First-principles data

## Ti6ZrHfN8 (Amm2)
GFN1-xTB (tight binding) results
v_t (polycrystal): 3.906 km s⁻¹
θ_D from elastic constants: 614.8 K

## AlInO3 (R-3c)
GGA-PBEsol results
remark: doubtful: it includes the strain energy of another functional's geometry
ΔH_f: -2.32 eV/atom

## Te8Se (C2), (1 0 0) face, slab thickness = 3.7 Å
GGA-PBE results
E_vac − E_CBM: 3.93 eV

## Hf2CrCN2 (P3m1), (11-20) face, slab thickness = 4.8 Å
GGA-PBEsol results
E_vac − E_F: 3.62 eV

## SiGe (R-3m), P substituting for Ge (next to 4 Ge), 1 in 16
r²SCAN results
calculated max. energy gap near E_F: 0.405 eV
calculated HOMO-LUMO gap: 0.000 eV
experiment: Si0.5Ge0.5 (alloy, amorphous): optical gap = 1.45 eV (film, hydrogenated a-Si,Ge:H, about 50 at.% Ge, glow discharge, Tauc plot)

## Al2ZnP2I2, atomically thin sheet
GGA-PBE results
remark: doubtful
ionization potential (IP): 5.10 eV

## YAgSi (P-62m), (10-10) surface, 12.0 Å film
GGA-PBEsol results
E_vac − E_F: 2.97 eV

## ordered Hf0.5Zr0.5 (P-6m2), neutral Hf vacancy, 36-atom simulation cell
GGA-PBE results
density of electronic states g(E) within roughly 0.4 eV on either side of the Fermi level: 1.047 states/eV per atom